crystal  space group  theory  density of states N(E) averaged over approximately E_F ± 0.4 eV [states/eV per atom]
dinickel boride  I4/mcm  LDA  0.652